Simulation summary

## Ni3Sn-type Ni₃In, Ti on the In site (TiIn), 1 in 6
BEEF-vdW results
density of states within about 0.4 eV of the Fermi level: 1.134 states/eV per atom
spin polarisation near the Fermi level: -9.19 %
net spin moment of the cell: 1.283 μB
largest spin moment on one atom: 0.089 μB

## monoclinic Hf₃TaS₂Se₆ [P2/m]
HLE17 results
density of states within about 0.4 eV of the Fermi level: 0.344 states/eV per atom